Task: estimate the r²SCAN result for the (20-3) surface of calcium gallate (P2<sub>1</sub>/m).
Answer: surface energy γ 1.08 J/m^2

Task: estimate the r²SCAN result for the (11-20) surface of ordered Mg<sub>0.2</sub>Zn<sub>0.8</sub>O (P3m1).
Answer: surface energy γ 1.24 J/m^2

Task: estimate the r²SCAN+rVV10 result for cadmium silicon phosphide (I-42d).
Answer: total magnetic moment per atom 0.00 μ_B/atom

Task: estimate the r²SCAN result for ordered Hf<sub>0.25</sub>Zr<sub>0.75</sub>N (P-3m1).
Answer: bulk modulus B 260 GPa

Task: estimate the HSE06, of the electrons alone, at long wavelengths result for brannerite-type thorium titanate.
Answer: optical anisotropy Δn 0.094 and n 2.147

Q: What does HSE06 give for ilmenite-type lithium metaarsenate?
A: The computed minimum direct band gap is 6.06 eV and the computed band gap including spin-orbit coupling is 5.85 eV.

Q: What does r²SCAN give for Sr<sub>3</sub>VO<sub>5</sub>F (Cm) (spin polarisation off)?
A: The computed E<sub>g</sub> is 2.91 eV.

Q: What does r²SCAN+rVV10 give for Sc4Bi3Te (Cmmm)?
A: The shear modulus is 40 GPa and the modulus of elasticity is 99 GPa.

Task: estimate the an optimally tuned hybrid (PBE-based, with a spin-orbit correction) result for ordered In<sub>0.75</sub>Ga<sub>0.25</sub>P (P-43m).
Answer: computed E<sub>g</sub>^dir − E<sub>g</sub> (optimally tuned hybrid) 0.00 eV

Q: What does r²SCAN give for B3 beryllium telluride?
A: The ion-clamped dielectric constant (r²SCAN) is 6.88.
As measured, it has an electronic permittivity of 7 (zinc blende, 298 K, infrared reflection).

Q: What does r²SCAN give for Nb<sub>3</sub>Cr<sub>3</sub>N (Fd-3m)?
A: The hyperbolic bandwidth is 0.00 eV, the CIELAB chroma is 2, the lightness index L* is 82, the CIELAB red–green component is -1, the CIELAB b* is 2 and the minimum plasma frequency over polarization directions is 1.89 eV.

Task: estimate the Boltzmann equation in r²SCAN, with Nb's mass set to 50.9 result for Ca<sub>5</sub>NbN<sub>5</sub> (Pbcm) (temperature: 300, mass of: Nb, mass: 50.9).
Answer: coherence fraction κ<sub>C</sub>/(κ<sub>P</sub> + κ<sub>C</sub>) at 300 K from r2SCAN BTE calculations with one element's mass modified 15.89 %, four-phonon contribution to the total scattering rate of heat-carrying phonons at 300 K with one element's mass modified (BTE, r2SCAN) 5.1 %, phonon mean free path at 50% cumulative lattice thermal conductivity at 300 K (BTE, r2SCAN, one element's mass changed) 28.2 nm, κ<sub>ph</sub>,a (300 K, r2SCAN BTE, modified mass for one atomic species) 4.13 W/m·K, κ<sub>L</sub> along b at 300 K (r2SCAN, phonon BTE, modified mass for one element) 3.78 W/m·K and c-axis lattice thermal conductivity at 300 K from the Boltzmann transport equation in r2SCAN with the atomic mass of one element altered 5.46 W/m·K